Calculations on Heusler GaPd2Sc (r2SCAN structure) with r2SCAN meta-GGA (remark: the lattice has imaginary phonons at 295 K in one or more functionals) yield a product of bulk resistivity and electron mean free path, ρ₀λ, for constant mean free path of 9.53 ×10⁻¹⁶ Ω m².

Calculations on C2SiTi3 in P63/mmc with HSE06 hybrid DFT (remark: not checked against measurements) yield a resistivity–mean free path product for transport along a, constant-λ approximation of 15.3 ×10⁻¹⁶ Ω m², a product of bulk resistivity and electron mean free path for current along c, with constant mean free path of 14.1 ×10⁻¹⁶ Ω m² and a direction-averaged ρ₀λ product (constant mean free path approximation) of 14.9 ×10⁻¹⁶ Ω m².

Calculations on LuZn2 in Imma (r2SCAN structure, axes a < b < c) with r2SCAN + SOC yield a resistivity–mean free path product for transport along a, constant-λ approximation of 11.8 ×10⁻¹⁶ Ω m², a ρ₀λ product along b (constant mean free path approximation) of 13.5 ×10⁻¹⁶ Ω m², a product of bulk resistivity and electron mean free path for current along c, with constant mean free path of 17.4 ×10⁻¹⁶ Ω m² and a ρλ product (constant mean free path, from the direction-averaged conductivity) of 13.9 ×10⁻¹⁶ Ω m².

With r2SCAN + SOC, we obtain for ZnZr2 in I4/mmm (r2SCAN structure) (remark: the lattice has imaginary phonons at 295 K in one or more functionals) a resistivity–mean free path product for transport along a, constant-λ approximation of 10.4 ×10⁻¹⁶ Ω m², a product of bulk resistivity and electron mean free path for current along c, with constant mean free path of 16.6 ×10⁻¹⁶ Ω m² and a ρλ product (constant mean free path, from the direction-averaged conductivity) of 11.9 ×10⁻¹⁶ Ω m².

With r2SCAN meta-GGA, we obtain for full-Heusler NbNi2Sn (r2SCAN structure) (remark: the lattice has imaginary phonons at 295 K in one or more functionals) a product of bulk resistivity and electron mean free path, ρ₀λ, for constant mean free path of 11.9 ×10⁻¹⁶ Ω m².

With DFT (PBEsol), we obtain for Cd2Hg in I4/mmm (r2SCAN structure) a resistivity–mean free path product for transport along a, constant-λ approximation of 10.8 ×10⁻¹⁶ Ω m², a product of bulk resistivity and electron mean free path for current along c, with constant mean free path of 10.3 ×10⁻¹⁶ Ω m² and a ρλ product (constant mean free path, from the direction-averaged conductivity) of 10.6 ×10⁻¹⁶ Ω m².

With HSE06 hybrid DFT, we obtain for Bi2Tl in P6/mmm (r2SCAN structure) (remark: without dispersion, so weakly bound layers or chains may lie too far apart; the lattice has imaginary phonons at 295 K in one or more functionals) a resistivity–mean free path product for transport along a, constant-λ approximation of 11.8 ×10⁻¹⁶ Ω m², a product of bulk resistivity and electron mean free path for current along c, with constant mean free path of 8.60 ×10⁻¹⁶ Ω m² and a ρλ product (constant mean free path, from the direction-averaged conductivity) of 10.5 ×10⁻¹⁶ Ω m².

Calculations on C8Cs in P6/mmm (r2SCAN structure) with LAK yield a resistivity–mean free path product for transport along a, constant-λ approximation of 15.7 ×10⁻¹⁶ Ω m², a product of bulk resistivity and electron mean free path for current along c, with constant mean free path of 216 ×10⁻¹⁶ Ω m² and a ρλ product (constant mean free path, from the direction-averaged conductivity) of 22.7 ×10⁻¹⁶ Ω m².

Calculations on NaO4Pt3 in Pm-3n (r2SCAN structure) with r2SCAN meta-GGA yield a product of bulk resistivity and electron mean free path, ρ₀λ, for constant mean free path of 22.7 ×10⁻¹⁶ Ω m².

Calculations on As2Ni2Sr in I4/mmm (r2SCAN structure) with r2SCAN meta-GGA yield a resistivity–mean free path product for transport along a, constant-λ approximation of 9.69 ×10⁻¹⁶ Ω m², a product of bulk resistivity and electron mean free path for current along c, with constant mean free path of 22.5 ×10⁻¹⁶ Ω m² and a ρλ product (constant mean free path, from the direction-averaged conductivity) of 12.0 ×10⁻¹⁶ Ω m².

Calculations on Rh5Zr3 in Cmcm (r2SCAN structure, axes b < c < a) with DFT (PBEsol) yield a resistivity–mean free path product for transport along a, constant-λ approximation of 22.3 ×10⁻¹⁶ Ω m², a ρ₀λ product along b (constant mean free path approximation) of 26.5 ×10⁻¹⁶ Ω m², a product of bulk resistivity and electron mean free path for current along c, with constant mean free path of 27.4 ×10⁻¹⁶ Ω m² and a ρλ product (constant mean free path, from the direction-averaged conductivity) of 25.2 ×10⁻¹⁶ Ω m².

With LAK, we obtain for Ga3Rh in P42/mnm (r2SCAN structure) a resistivity–mean free path product for transport along a, constant-λ approximation of 83.9 ×10⁻¹⁶ Ω m², a product of bulk resistivity and electron mean free path for current along c, with constant mean free path of 44.8 ×10⁻¹⁶ Ω m² and a ρλ product (constant mean free path, from the direction-averaged conductivity) of 65.0 ×10⁻¹⁶ Ω m².

With DFT (PBEsol), we obtain for CoLaSi3 in I4mm (r2SCAN structure) a resistivity–mean free path product for transport along a, constant-λ approximation of 16.9 ×10⁻¹⁶ Ω m², a product of bulk resistivity and electron mean free path for current along c, with constant mean free path of 20.0 ×10⁻¹⁶ Ω m² and a ρλ product (constant mean free path, from the direction-averaged conductivity) of 17.8 ×10⁻¹⁶ Ω m².

Calculations on Cu2GeLi in Fm-3m (r2SCAN structure) with HSE06 hybrid DFT yield a product of bulk resistivity and electron mean free path, ρ₀λ, for constant mean free path of 9.42 ×10⁻¹⁶ Ω m².

With LAK, we obtain for BNiTa in Cmcm (r2SCAN structure, axes c < a < b) a resistivity–mean free path product for transport along a, constant-λ approximation of 11.4 ×10⁻¹⁶ Ω m², a ρ₀λ product along b (constant mean free path approximation) of 48.2 ×10⁻¹⁶ Ω m², a product of bulk resistivity and electron mean free path for current along c, with constant mean free path of 14.8 ×10⁻¹⁶ Ω m² and a ρλ product (constant mean free path, from the direction-averaged conductivity) of 17.0 ×10⁻¹⁶ Ω m².

With LAK, we obtain for B4Ir3Zr in P63/m (r2SCAN structure) a resistivity–mean free path product for transport along a, constant-λ approximation of 28.4 ×10⁻¹⁶ Ω m², a product of bulk resistivity and electron mean free path for current along c, with constant mean free path of 11.7 ×10⁻¹⁶ Ω m² and a ρλ product (constant mean free path, from the direction-averaged conductivity) of 19.2 ×10⁻¹⁶ Ω m².

Calculations on P3Rh in Im-3 (r2SCAN structure) with DFT (PBEsol) (remark: its Fermi surface is small, so slight doping could change this greatly) yield a product of bulk resistivity and electron mean free path, ρ₀λ, for constant mean free path of 173 ×10⁻¹⁶ Ω m².

Calculations on Ge5Y3 in Fdd2 (r2SCAN structure, axes a < c < b) with r2SCAN meta-GGA yield a resistivity–mean free path product for transport along a, constant-λ approximation of 36.9 ×10⁻¹⁶ Ω m², a ρ₀λ product along b (constant mean free path approximation) of 19.3 ×10⁻¹⁶ Ω m², a product of bulk resistivity and electron mean free path for current along c, with constant mean free path of 60.5 ×10⁻¹⁶ Ω m² and a ρλ product (constant mean free path, from the direction-averaged conductivity) of 31.4 ×10⁻¹⁶ Ω m².

Calculations on Ca5Pt2 in C2/c (r2SCAN structure, axes b < c < a) with LAK yield a ρλ product (constant mean free path, from the direction-averaged conductivity) of 27.9 ×10⁻¹⁶ Ω m².

Calculations on Re7B3 in P63mc (r2SCAN structure) with LAK yield a resistivity–mean free path product for transport along a, constant-λ approximation of 17.3 ×10⁻¹⁶ Ω m², a product of bulk resistivity and electron mean free path for current along c, with constant mean free path of 14.1 ×10⁻¹⁶ Ω m² and a ρλ product (constant mean free path, from the direction-averaged conductivity) of 16.1 ×10⁻¹⁶ Ω m².

With HSE06 hybrid DFT, we obtain for NiPPd in P-62m (r2SCAN structure) a resistivity–mean free path product for transport along a, constant-λ approximation of 14.6 ×10⁻¹⁶ Ω m², a product of bulk resistivity and electron mean free path for current along c, with constant mean free path of 14.1 ×10⁻¹⁶ Ω m² and a ρλ product (constant mean free path, from the direction-averaged conductivity) of 14.4 ×10⁻¹⁶ Ω m².

Calculations on CuSb2Y in P4/nmm (r2SCAN structure) with LAK yield a resistivity–mean free path product for transport along a, constant-λ approximation of 14.4 ×10⁻¹⁶ Ω m², a product of bulk resistivity and electron mean free path for current along c, with constant mean free path of 54.3 ×10⁻¹⁶ Ω m² and a ρλ product (constant mean free path, from the direction-averaged conductivity) of 19.1 ×10⁻¹⁶ Ω m².

With LAK, we obtain for Al2LuNi in Cmcm (r2SCAN structure, axes a < c < b) a resistivity–mean free path product for transport along a, constant-λ approximation of 11.6 ×10⁻¹⁶ Ω m², a ρ₀λ product along b (constant mean free path approximation) of 18.5 ×10⁻¹⁶ Ω m², a product of bulk resistivity and electron mean free path for current along c, with constant mean free path of 24.9 ×10⁻¹⁶ Ω m² and a ρλ product (constant mean free path, from the direction-averaged conductivity) of 16.7 ×10⁻¹⁶ Ω m².

With r2SCAN + SOC, we obtain for Al9Ir2 in P21/c (r2SCAN structure, axes a < b < c) a ρλ product (constant mean free path, from the direction-averaged conductivity) of 30.8 ×10⁻¹⁶ Ω m².